First-principles data

crystal	symmetry	system	method	result
Ti<sub>2</sub>Ru<sub>2</sub>CN	Imm2, no. 44	-	DFT-PBEsol	lowest q = 0 optical phonon frequency ν<sub>opt</sub> (minus sign if imaginary) 72.06 cm⁻¹; λ<sub>e</sub>-ph 0.986; 300 K electron mean free path 1.765 nm
RbNaSn<sub>2</sub>Cl<sub>6</sub>	R3, no. 146	-	DFT-PBEsol	lowest q = 0 optical phonon frequency ν<sub>opt</sub> (minus sign if imaginary) 47.15 cm⁻¹; average high-frequency dielectric constant 3.869; n<sub>avg</sub> (long-wavelength limit, mean over directions) 1.967; optical birefringence (extraordinary minus ordinary) -0.016
A15 Ta<sub>3</sub>Au	-	uniaxially strained by +1% along [001]	DFT-HSE06	lowest q = 0 optical phonon frequency ν<sub>opt</sub> (minus sign if imaginary) 73.98 cm⁻¹
HfTaSe<sub>2</sub>Te<sub>2</sub>	P2/m, no. 10	-	HSE06+D3(BJ)	lowest q = 0 optical phonon frequency ν<sub>opt</sub> (minus sign if imaginary) 85.88 cm⁻¹
LaFBrI	R3m, no. 160	-	PET-MAD-S 1.6+D3(BJ) (machine-learned potential)	lowest q = 0 optical phonon frequency ν<sub>opt</sub> (minus sign if imaginary) 72.75 cm⁻¹
Sr2AgAuO4	C2/m	-	DFT-PBEsol	lowest q = 0 optical phonon frequency ν<sub>opt</sub> (minus sign if imaginary) 67.82 cm⁻¹; average high-frequency dielectric constant 6.447; n<sub>avg</sub> (long-wavelength limit, mean over directions) 2.539
Ba<sub>4</sub>BiAsO<sub>8</sub>	Cmmm, no. 65	uniaxially strained by -1.5% along [100]	DFT-PBEsol	lowest q = 0 optical phonon frequency ν<sub>opt</sub> (minus sign if imaginary) -57.38 cm⁻¹
LaPdPb<sub>2</sub>Si	I4mm, no. 107	lattice fixed to that of LaPdGe<sub>2</sub>Si	DFT-r2SCAN	lowest q = 0 optical phonon frequency ν<sub>opt</sub> (minus sign if imaginary) 90.27 cm⁻¹